First-principles data

At the DD-PBE0 on HSE06 geometries level, the (Mg_Al + Si_Al) complex in wurtzite aluminum nitride (charge +1, spin 1/2, about C1 symmetry, nucleus: Al with 4 N at 1.89 to 1.90 Å, 2.87 Å from the atom with the most spin) (remark: rough, as it's sensitive to the k-mesh; the isotropic part lacks core polarization) shows an isotropic ²⁷Al hyperfine coupling a of 8.88 MHz and an axial ²⁷Al hyperfine coupling b (A∥ = a + 2b) of 0.44 MHz.